Computed values

| compound | symmetry | theory | ⟨d_NN⟩ (S site, 4-fold coordination) [angstrom] |
|---|---|---|---|
| Zn2CdMgS4 | Pm | DFT (PBEsol) | 2.405 |